DFT results

## VPtS4 [#164], in the SnPtS4 lattice
LDA results
near-Fermi-level density of states (DOS, window half-width ≈ 0.2 eV): 0.576 states/eV per atom
spin polarisation in the vicinity of the Fermi level: 78.83 %
maximum spin magnetic moment on a single atom: 1.179 μB

## MoReS4 [#8]
LDA results
near-Fermi-level density of states (DOS, window half-width ≈ 0.2 eV): 0.483 states/eV per atom